DFT results

When Hf2ZrFe in Cmcm is calculated with r2SCAN, the ⟨V_Bader⟩(Hf) is 19.5 Å³, the ⟨V_Bader⟩(Zr) is 18.5 Å³ and the ⟨V_Bader⟩(Fe) is 21.2 Å³.
When Cs2TaCl6 in Fm-3m is calculated with r²SCAN+rVV10, the ⟨V_Bader⟩(Cs) is 35.3 Å³, the ⟨V_Bader⟩(Ta) is 12.1 Å³ and the ⟨V_Bader⟩(Cl) is 30.5 Å³.